Calculated properties

## Y₇Pt₃ (P6₃mc), neutral hydrogen in an interstitial position, Pt-rich environment, 40 atoms per supercell
DFT-r2SCAN results
remark: doubtful: the cells may differ in a second way, such as a distortion that only some of them made, so their differences needn't come from the stated change
formation energy E_f: -1.24 eV